1. Sc4CSn2 [I4/mmm]: PET-MAD-S 1.6 (machine-learned potential) elastic constant C44 16.49 GPa, Poisson's ratio (Hill average) 0.296, longitudinal speed of sound in a polycrystal 5.146 km/s, transverse speed of sound in a polycrystal 2.772 km/s, elastic Debye temperature 332.4 K
2. Ti2CuAl4 [R3m]: PET-MAD-S 1.6 (machine-learned potential) elastic constant C44 35.68 GPa, Poisson's ratio (Hill average) 0.358, longitudinal speed of sound in a polycrystal 5.781 km/s, transverse speed of sound in a polycrystal 2.717 km/s, elastic Debye temperature 364.2 K
3. BaSrTe2 [R3m, rhombohedral]: PET-MAD-S 1.6 (machine-learned potential) elastic constant C44 20.39 GPa, Poisson's ratio (Hill average) 0.272, longitudinal speed of sound in a polycrystal 3.367 km/s, transverse speed of sound in a polycrystal 1.883 km/s, elastic Debye temperature 181.5 K
4. Ba2SrV2O8 [R-3m, rhombohedral]: PET-OMAD-S+D3(BJ) (machine-learned potential) elastic constant C44 34.78 GPa, highest zone-centre vibration of the computed cell 890.2 cm⁻¹, energy of mixing from Ba3V2O8 and Sr3V2O8 in the R-3m structure 16.21 meV/atom, Poisson's ratio (Hill average) 0.310, longitudinal speed of sound in a polycrystal 5.114 km/s, transverse speed of sound in a polycrystal 2.684 km/s
5. Rh2NiInB [P4/mmm, tetragonal]: DFT-HSE06 elastic constant C44 72.16 GPa, Poisson's ratio (Hill average) 0.300, longitudinal speed of sound in a polycrystal 5.805 km/s, transverse speed of sound in a polycrystal 3.101 km/s, elastic Debye temperature 438.6 K
6. PtNi2Cu5 [I4/mmm, tetragonal]: MACE-MPA-0 (machine-learned potential) elastic constant C44 95.92 GPa, Poisson's ratio (Hill average) 0.322, longitudinal speed of sound in a polycrystal 4.822 km/s, transverse speed of sound in a polycrystal 2.473 km/s, elastic Debye temperature 358.0 K
7. BaMoF6 [R-3, rhombohedral]: MACE-MPA-0 (machine-learned potential) elastic constant C44 30.02 GPa, Poisson's ratio (Hill average) 0.273, longitudinal speed of sound in a polycrystal 3.846 km/s, transverse speed of sound in a polycrystal 2.151 km/s, elastic Debye temperature 244.4 K
8. Au2InAlTe4 [I-42m, tetragonal]: DFT-PBEsol elastic constant C44 23.43 GPa, highest zone-centre vibration of the computed cell 303.4 cm⁻¹, Poisson's ratio (Hill average) 0.360, longitudinal speed of sound in a polycrystal 3.274 km/s, transverse speed of sound in a polycrystal 1.530 km/s, elastic Debye temperature 163.2 K
9. IrGaO4 [I41md, tetragonal]: MACE-MPA-0 (machine-learned potential) elastic constant C44 78.14 GPa, Poisson's ratio (Hill average) 0.335
10. HfZr4C4N [I4/mmm]: MACE-MPA-0 (machine-learned potential) elastic constant C44 186.4 GPa, Poisson's ratio (Hill average) 0.213, longitudinal speed of sound in a polycrystal 8.210 km/s, transverse speed of sound in a polycrystal 4.955 km/s, elastic Debye temperature 696.1 K
11. W6Mo [I4/mmm, tetragonal]: EAM (force field) elastic constant C44 151.9 GPa, Poisson's ratio (Hill average) 0.283, longitudinal speed of sound in a polycrystal 5.292 km/s, transverse speed of sound in a polycrystal 2.913 km/s, elastic Debye temperature 384.6 K
12. MgCoB [P4/nmm]: MACE-MPA-0 (machine-learned potential) elastic constant C44 63.48 GPa, Poisson's ratio (Hill average) 0.194, longitudinal speed of sound in a polycrystal 6.233 km/s, transverse speed of sound in a polycrystal 3.841 km/s, elastic Debye temperature 558.9 K
13. YZrB4 [P6/mmm]: PET-MAD-S 1.6 (machine-learned potential) elastic constant C44 167.5 GPa, Poisson's ratio (Hill average) 0.113, longitudinal speed of sound in a polycrystal 8.072 km/s, transverse speed of sound in a polycrystal 5.332 km/s, elastic Debye temperature 776.5 K
14. SrRhPdP2 [I-4m2, tetragonal]: MACE-MPA-0 (machine-learned potential) elastic constant C44 51.94 GPa, Poisson's ratio (Hill average) 0.334, longitudinal speed of sound in a polycrystal 4.676 km/s, transverse speed of sound in a polycrystal 2.335 km/s, elastic Debye temperature 300.8 K
15. InSnSb [P63mc, hexagonal]: PET-MAD-S 1.6 (machine-learned potential) elastic constant C44 25.86 GPa, Poisson's ratio (Hill average) 0.261, longitudinal speed of sound in a polycrystal 2.837 km/s, transverse speed of sound in a polycrystal 1.613 km/s, elastic Debye temperature 171.0 K
16. ilmenite-type ZnGeO3 [R-3]: rigid-ion Morse (force field) elastic constant C44 56.96 GPa, Poisson's ratio (Hill average) 0.300, longitudinal speed of sound in a polycrystal 6.985 km/s, transverse speed of sound in a polycrystal 3.731 km/s, elastic Debye temperature 581.3 K
17. VTaGe [P-62m]: MACE-MPA-0 (machine-learned potential) elastic constant C44 119.7 GPa, highest zone-centre vibration of the computed cell 296.8 cm⁻¹, Poisson's ratio (Hill average) 0.294, longitudinal speed of sound in a polycrystal 5.356 km/s, transverse speed of sound in a polycrystal 2.892 km/s, elastic Debye temperature 388.3 K
18. BeZnSn2As4 [I-42m, tetragonal]: DFT-PBEsol elastic constant C44 47.96 GPa, Poisson's ratio (Hill average) 0.262, longitudinal speed of sound in a polycrystal 4.583 km/s, transverse speed of sound in a polycrystal 2.602 km/s, elastic Debye temperature 300.8 K
19. Fe2MnSnN [P4/mmm, tetragonal]: PET-OMat-S (machine-learned potential) elastic constant C44 48.11 GPa, Poisson's ratio (Hill average) 0.218
20. K2BeGeCl6 [R3, rhombohedral]: MACE-MPA-0 (machine-learned potential) (remark: doubtful: it relaxed to a cell whose proportions differ from the given one's by over 8%) elastic constant C44 3.53 GPa, Poisson's ratio (Hill average) 0.360, longitudinal speed of sound in a polycrystal 2.678 km/s, transverse speed of sound in a polycrystal 1.253 km/s, elastic Debye temperature 129.8 K
21. ScPt2Zn2Ga2 [R-3m]: PET-MAD-S 1.6 (machine-learned potential) elastic constant C44 21.17 GPa, Poisson's ratio (Hill average) 0.382, longitudinal speed of sound in a polycrystal 3.841 km/s, transverse speed of sound in a polycrystal 1.678 km/s, elastic Debye temperature 222.4 K
22. Sc2InN3 [I4/mmm]: DFT-PBEsol elastic constant C44 138.1 GPa, Poisson's ratio (Hill average) 0.229, longitudinal speed of sound in a polycrystal 8.004 km/s, transverse speed of sound in a polycrystal 4.747 km/s, elastic Debye temperature 690.5 K
23. Y3Sc3RhSi2 [P-62m, hexagonal]: PET-OMAD-S (machine-learned potential) elastic constant C44 50.34 GPa, Poisson's ratio (Hill average) 0.281, longitudinal speed of sound in a polycrystal 5.199 km/s, transverse speed of sound in a polycrystal 2.868 km/s, elastic Debye temperature 341.0 K
24. TiCoAl2 [R-3m, rhombohedral]: PET-OMat-S (machine-learned potential) (remark: doubtful: the cell is unstable against strain in DFT) elastic constant C44 45.90 GPa, Poisson's ratio (Hill average) 0.341, longitudinal speed of sound in a polycrystal 6.028 km/s, transverse speed of sound in a polycrystal 2.958 km/s, elastic Debye temperature 405.5 K
25. ScMo2Al4 [I4/mmm, tetragonal]: MACE-MPA-0 (machine-learned potential) elastic constant C44 48.87 GPa, Poisson's ratio (Hill average) 0.275, longitudinal speed of sound in a polycrystal 6.555 km/s, transverse speed of sound in a polycrystal 3.649 km/s, elastic Debye temperature 472.2 K
26. Ga2S2Se [I41md, tetragonal]: DFT-PBEsol elastic constant C44 20.77 GPa, Poisson's ratio (Hill average) 0.229, longitudinal speed of sound in a polycrystal 3.738 km/s, transverse speed of sound in a polycrystal 2.217 km/s, elastic Debye temperature 251.0 K
27. RbCrSe2 [R3m, rhombohedral]: DFT-PBEsol elastic constant C44 27.17 GPa, largest spin moment on one atom 2.984 μB, Poisson's ratio (Hill average) 0.257, longitudinal speed of sound in a polycrystal 4.102 km/s, transverse speed of sound in a polycrystal 2.344 km/s, elastic Debye temperature 269.4 K
28. Pb2TiSnO6 [P4/mmm]: DFT-HSE06 elastic constant C44 98.31 GPa, Poisson's ratio (Hill average) 0.276, longitudinal speed of sound in a polycrystal 5.966 km/s, transverse speed of sound in a polycrystal 3.321 km/s, elastic Debye temperature 470.9 K
29. Sr6Sn2O [P-3m1, trigonal]: DFT-r2SCAN elastic constant C44 10.53 GPa, Poisson's ratio (Hill average) 0.249, longitudinal speed of sound in a polycrystal 3.572 km/s, transverse speed of sound in a polycrystal 2.064 km/s, elastic Debye temperature 214.8 K
30. Ca4BiTe2Br [I4/mmm, tetragonal]: PET-OMAD-S (machine-learned potential) elastic constant C44 16.29 GPa, Poisson's ratio (Hill average) 0.247, longitudinal speed of sound in a polycrystal 3.776 km/s, transverse speed of sound in a polycrystal 2.189 km/s, elastic Debye temperature 230.2 K
31. MnS2O6F2 [P-3]: MACE-MPA-0+D3(BJ) (machine-learned potential) elastic constant C44 9.25 GPa, Poisson's ratio (Hill average) 0.227
32. trigonal K2GeF6: DFT-PBEsol elastic constant C44 7.49 GPa, Poisson's ratio (Hill average) 0.313, longitudinal speed of sound in a polycrystal 3.699 km/s, transverse speed of sound in a polycrystal 1.930 km/s, elastic Debye temperature 265.7 K